{"compound": "cubic SnZnCa", "space_group": "F4̄3m, no. 216", "method": "DFT (r2SCAN)", "mean density of states in a window of roughly ±0.4 eV centred on EF [states/eV per atom]": 0.103}
{"compound": "orthorhombic Al₆NiRu₃", "space_group": "Amm2, no. 38", "system": "neutral aluminum vacancy defect (site 1 of 6), calculated in a cell of 30 atoms", "method": "hybrid DFT (HSE06)", "remark": "doubtful: the average over energy may be far from the value at the Fermi level itself, and can even change the other way", "mean density of states in a window of roughly ±0.4 eV centred on EF [states/eV per atom]": 0.219}
{"compound": "orthorhombic Hg₃BeTe₂S₂", "space_group": "Cmm2, no. 35", "method": "DFT (LDA)", "mean density of states in a window of roughly ±0.4 eV centred on EF [states/eV per atom]": 0.090}
{"compound": "Ti2TaNbC4", "space_group": "R-3m", "system": "neutral Ta vacancy, 32-atom cell", "method": "DFT (r2SCAN)", "mean density of states in a window of roughly ±0.4 eV centred on EF [states/eV per atom]": 0.248}
{"compound": "tetragonal CuPdSrGe₂", "space_group": "I4̄m2, no. 119", "method": "DFT (r2SCAN)", "mean density of states in a window of roughly ±0.4 eV centred on EF [states/eV per atom]": 0.429}
{"compound": "Ca2Pd3Zn", "space_group": "R-3m", "system": "neutral Ca vacancy, 24-atom cell", "method": "DFT (r2SCAN)", "mean density of states in a window of roughly ±0.4 eV centred on EF [states/eV per atom]": 0.329}
{"compound": "tetragonal PtRh", "space_group": "I4₁/amd, no. 141", "system": "neutral platinum vacancy defect, calculated in a cell of 32 atoms", "method": "mBEEF", "mean density of states in a window of roughly ±0.4 eV centred on EF [states/eV per atom]": 1.457}
{"compound": "rock salt indium(III) phosphide", "system": "tellurium substitutional on indium, substitution level 1/27", "method": "DFT (r2SCAN)", "remark": "doubtful", "mean density of states in a window of roughly ±0.4 eV centred on EF [states/eV per atom]": 0.361}
{"compound": "orthorhombic indium monobismuthide", "space_group": "Cmce, no. 64", "method": "DFT (PBEsol)", "mean density of states in a window of roughly ±0.4 eV centred on EF [states/eV per atom]": 0.577}
{"compound": "MgPd5Ga", "space_group": "P4/mmm", "method": "mBEEF", "mean density of states in a window of roughly ±0.4 eV centred on EF [states/eV per atom]": 0.686}
{"compound": "hexagonal Al₃IrHf₂", "space_group": "P6₃/mmc, no. 194", "method": "DFT (r2SCAN)", "mean density of states in a window of roughly ±0.4 eV centred on EF [states/eV per atom]": 0.747}
{"compound": "cubic Ni₄PtMo", "space_group": "F4̄3m, no. 216", "system": "copper substitutional on nickel, substitution level 1/16", "method": "hybrid DFT (HSE06)", "mean density of states in a window of roughly ±0.4 eV centred on EF [states/eV per atom]": 0.562}
{"compound": "trigonal manganese ditelluride", "space_group": "P3̄m1, no. 164", "system": "aluminum substitutional on manganese, substitution level 1/9", "method": "hybrid DFT (HSE06)", "mean density of states in a window of roughly ±0.4 eV centred on EF [states/eV per atom]": 0.343, "near-EF spin polarization [%]": 56.54, "cell spin magnetic moment [μ_B]": 24.34, "largest local spin magnetic moment μ_spin [μ_B]": 4.066}
{"compound": "tetragonal PtRhYSi₂", "space_group": "I4̄m2, no. 119", "system": "neutral rhodium vacancy defect, calculated in a cell of 25 atoms", "method": "optPBE-vdW", "mean density of states in a window of roughly ±0.4 eV centred on EF [states/eV per atom]": 0.480}
{"compound": "tetragonal In₇MgSr₂", "space_group": "P4̄m2, no. 115", "system": "neutral strontium-on-magnesium antisite defect, calculated in a cell of 40 atoms", "method": "hybrid DFT (HSE06)", "mean density of states in a window of roughly ±0.4 eV centred on EF [states/eV per atom]": 0.269}
{"compound": "tetragonal Sn₄CuNi", "space_group": "P4/mmm, no. 123", "method": "DFT (r2SCAN)", "mean density of states in a window of roughly ±0.4 eV centred on EF [states/eV per atom]": 0.379}